We ran r2SCAN on Mg2RhGeSi in C2/m and found that its stiffness coefficient c44 is 27.8 GPa, its stiffness coefficient c55 is 63.6 GPa, its stiffness coefficient c66 is 46.9 GPa, its stiffness coefficient c15 is 3.8 GPa, its stiffness coefficient c25 is 12.8 GPa and its stiffness coefficient c35 is 1.0 GPa.